HSE06 gives orthorhombic Cs2 P2 Pd1 (Cmcm) a calculated band gap Eg of 0.0 eV. r²SCAN gives AgNbO3 (R3c) a high-frequency dielectric constant ε∞ (r2SCAN) of 6.06. r²SCAN, for the best-conducting or the mean polarisation gives tetragonal Ag1 Br1 F1 (P4/mmm) a lowest plasmon resonance energy (max-conductivity or avg. polarization) of 3.00 eV. HSE06 predicts that rhombohedral Cd1 Ge2 O6 Zn1 (R3) has an enthalpy of formation of -1.6 eV atom⁻¹. r²SCAN+rVV10 predicts that triclinic As2 Re1 Rh1 Te2 (P-1) has a volume of 20 A^3/atom. r²SCAN predicts that trigonal Al1 Co3 Mn1 V1 (P3m1) has an enthalpy of formation of -0.3 eV atom⁻¹. r²SCAN predicts that half-Heusler CaAuBi has a magnetic moment of 0.0 μ_B/atom. r²SCAN+rVV10 predicts that CsAsCl6 (P1) has an enthalpy of formation of -1.1 eV atom⁻¹.